Calculated properties

When C4CoRuSc2 (space group P-4m2) is calculated with SevenNet-0 (machine-learned potential), the ScRuC2–ScCoC2 mixing energy (P4/nmm endmembers as reference) is -3.764 meV/atom.